Simulation summary

An In atom (with a share of the trapped electrons; neighbours O at 2.09, 2.24, 2.30, 2.35 and 2.61 Å; nearest metal In at 2.83 Å; 2.66 Å from the defect) at interstitial H (charge -1; as a hydroxyl; nearest metals In at 2.4 Å, In at 2.7 Å, In at 2.7 Å, In at 2.7 Å and In at 2.8 Å) in a-InZnO (In:Zn = 5:1) was studied in LAK ΔSCF on r²SCAN geometries (remark: not checked against measurements; a learned potential made the glass; it may ionize in a larger cell; metals trap two of the electrons, and in HSE06 such forms are almost never as stable as charge +1; without the cell's charged background, about 0.2 eV higher per unit of positive charge), where its core-level In 3d binding-energy shift (relative to its element's mean in the defect-free film) equals -0.46 eV.

An In atom (with a share of the trapped electrons; neighbours O at 2.14, 2.18, 2.19 and 2.19 Å; nearest metal Ga at 2.64 Å; 2.55 Å from the defect) at an O vacancy holding one H (charge -1; as H on metal; the missing O was bonded to 1 In, 1 Ga and 2 Zn; nearest metals Zn at 1.7 Å, Ga at 2.0 Å, Zn at 2.3 Å, In at 2.5 Å and Zn at 3.2 Å) in low-density amorphous InGaZnO4 (4.75 g/cm³) was studied in HSE06 ΔSCF on r²SCAN geometries (remark: not checked against measurements; a learned potential made the glass; it may ionize in a larger cell; metals trap two of the electrons, and in HSE06 such forms are almost never as stable as charge +1; without the cell's charged background, about 0.2 eV higher per unit of positive charge), where its core-level In 3d binding-energy shift (relative to its element's mean in the defect-free film) equals -1.18 eV.

An In atom (with a share of the trapped electrons; neighbours O at 2.08, 2.18, 2.33 and 2.57 Å; nearest metal Zn at 2.82 Å; 3.64 Å from the defect) at interstitial H (charge -1; as a hydroxyl; nearest metals Zn at 2.4 Å, Zn at 2.4 Å, Zn at 2.5 Å, In at 2.7 Å and In at 3.0 Å) in a-InZnO (In:Zn = 1:1) was studied in LAK ΔSCF on r²SCAN geometries (remark: not checked against measurements; a learned potential made the glass; it may ionize in a larger cell; metals trap two of the electrons, and in HSE06 such forms are almost never as stable as charge +1; without the cell's charged background, about 0.2 eV higher per unit of positive charge), where its core-level In 3d binding-energy shift (relative to its element's mean in the defect-free film) equals -0.58 eV.

An In atom (neighbours O at 2.02, 2.13, 2.17, 2.26 and 2.31 Å; H at 1.92 Å; nearest metal Ga at 3.10 Å; 1.92 Å from the defect) at an O vacancy holding one H (charge +1; as H on metal; the missing O was bonded to 3 In and 1 Zn; nearest metals In at 2.1 Å, In at 2.3 Å, Zn at 2.3 Å, In at 2.4 Å and Zn at 3.2 Å) in amorphous In-Ga-Zn oxide (In:Ga:Zn = 4:2:3) was studied in LAK ΔSCF on r²SCAN geometries (remark: not checked against measurements; a learned potential made the glass; without the cell's charged background, about 0.2 eV higher per unit of positive charge), where its core-level In 3d binding-energy shift (relative to its element's mean in the defect-free film) equals -0.04 eV.

Within HSE06 ΔSCF, an In atom (bonded to 5 O at 2.04 to 2.23 Å; 2.4 Å from the defect's centre; 2.5 Å into the amorphous In3GaZn2O8 from the interface) at an O vacancy (charge +2; 1.6 Å into the amorphous In3GaZn2O8 from the interface) in a stack of amorphous HfO2/amorphous In3GaZn2O8 heterostructure (remark: atoms' shifts narrowly missed their lab check; one small model of the interface; includes a wider rearrangement of the stack) is found to have a core-level In 3d binding-energy shift (relative to the same atom without the defect) of 0.72 eV.

An In atom (neighbours O at 2.08, 2.13, 2.17 and 2.24 Å; H at 1.89 Å; nearest metal In at 3.17 Å; 1.88 Å from the defect) at an O vacancy holding one H (charge +1; as H on metal; the missing O was bonded to 3 In; nearest metals In at 1.9 Å, In at 2.0 Å, In at 2.9 Å, In at 3.6 Å and In at 3.7 Å) in a-In2O3 was studied in HSE06 ΔSCF on r²SCAN geometries (remark: not checked against measurements; a learned potential made the glass; without the cell's charged background, about 0.2 eV higher per unit of positive charge), where its core-level In 3d binding-energy shift (relative to its element's mean in the defect-free film) equals 0.58 eV.

Within r²SCAN ΔSCF, an In atom (neighbours O at 2.08, 2.13, 2.19 and 2.22 Å; H at 1.80 Å; nearest metal Zn at 3.04 Å; 1.8 Å from the defect) at an O vacancy holding one H (charge +1; as H on metal; the missing O was bonded to 2 In, 1 Ga and 1 Zn; nearest metals In at 2.1 Å, Ga at 2.1 Å, In at 2.2 Å, Zn at 2.4 Å and Zn at 3.4 Å) in In-Ga-Zn oxide (amorphous, 4:1:1 metal atomic ratio) (remark: not checked against measurements; a learned potential made the glass; without the cell's charged background, about 0.2 eV higher per unit of positive charge) is found to have a core-level In 3d binding-energy shift (relative to its element's mean in the defect-free film) of 0.27 eV.

Within LAK ΔSCF on r²SCAN geometries, an In atom (with a share of the trapped electrons; neighbours O at 2.20, 2.21, 2.23, 2.26 and 2.39 Å; nearest metal Zn at 2.88 Å; 1.75 Å from the defect) at an O vacancy (charge 0; the missing O was bonded to 2 In and 2 Zn; nearest metals In at 1.7 Å, Zn at 2.3 Å, In at 2.5 Å, Zn at 2.6 Å and Zn at 3.1 Å) in a-InZnO (In:Zn = 1:3) (remark: not checked against measurements; a learned potential made the glass; it may ionize in a larger cell; includes a lasting rearrangement of the glass) is found to have a core-level In 3d binding-energy shift (relative to its element's mean in the defect-free film) of -0.61 eV.

An In atom (neighbours O at 2.12, 2.13, 2.13, 2.19, 2.25 and 2.28 Å; nearest metal In at 3.19 Å) in amorphous In-Ga oxide (In:Ga = 3:1) (defect-free, quenched sample 3) was studied in r²SCAN ΔSCF (remark: not checked against measurements; a learned potential made the glass), where its core-level In 3d binding-energy shift (relative to its element's mean in the defect-free film) equals -0.32 eV.

Within r²SCAN ΔSCF, an In atom (neighbours O at 2.10, 2.13, 2.18, 2.34 and 2.46 Å; H at 1.92 Å; nearest metal In at 3.07 Å; 1.92 Å from the defect) at an O vacancy holding two H (charge +2; as one H on metal and a hydroxyl; the missing O was bonded to 2 In and 2 Zn; nearest metals In at 2.2 Å, In at 2.6 Å, Zn at 2.7 Å, Zn at 3.0 Å and In at 3.8 Å) in amorphous In-Ga-Zn oxide (In:Ga:Zn = 2:1:2) (remark: not checked against measurements; a learned potential made the glass; the structure isn't a minimum in HSE06; without the cell's charged background, about 0.2 eV higher per unit of positive charge) is found to have a core-level In 3d binding-energy shift (relative to its element's mean in the defect-free film) of 0.21 eV.

An In atom (neighbours O at 2.08, 2.10, 2.20, 2.20, 2.22 and 2.35 Å; nearest metal Ga at 3.05 Å; 2.58 Å from the defect) at interstitial H (charge +1; as a hydroxyl; nearest metals Zn at 2.3 Å, In at 2.6 Å, In at 2.7 Å, In at 2.9 Å and In at 2.9 Å) in In-Ga-Zn oxide (amorphous, 2:1:1 metal atomic ratio) was studied in HSE06 ΔSCF on r²SCAN geometries (remark: not checked against measurements; a learned potential made the glass; without the cell's charged background, about 0.2 eV higher per unit of positive charge), where its core-level In 3d binding-energy shift (relative to its element's mean in the defect-free film) equals 0.05 eV.

Within HSE06 ΔSCF on r²SCAN geometries, an In atom (neighbours O at 2.08, 2.13, 2.18, 2.26, 2.28 and 2.44 Å; nearest metal In at 3.17 Å; 1.74 Å from the defect) at an O vacancy (charge +2; the missing O was bonded to 4 In; nearest metals In at 1.7 Å, In at 2.1 Å, In at 2.3 Å, In at 2.5 Å and Zn at 3.2 Å) in In-Ga-Zn oxide (amorphous, 5:1:6 metal atomic ratio) (remark: not checked against measurements; a learned potential made the glass; includes a lasting rearrangement of the glass; without the cell's charged background, about 0.2 eV higher per unit of positive charge) is found to have a core-level In 3d binding-energy shift (relative to its element's mean in the defect-free film) of 0.16 eV.